Simulation summary

Calculations on tetragonal InZr2YN (space group P4/mmm, no. 123) with r²SCAN yield a product of resistivity and electron mean free path along the least favourable axis of 17.1 ×10⁻¹⁶ Ω m².